Simulation summary

the gas-phase reaction Ta(SiH3)Cl4 → Ta(SiH3)Cl3 + Cl by a collision-limit estimate on ωB97M(2)//PBE0-D3(BJ) (remark: not checked against measurements) → upper-bound log10 k(p→∞) at 200 °C, with k in s⁻¹ -24.7, upper-bound log10 k(p→∞) at 300 °C, with k in s⁻¹ -17.4, upper-bound log10 k(p→∞) at 400 °C, with k in s⁻¹ -12.4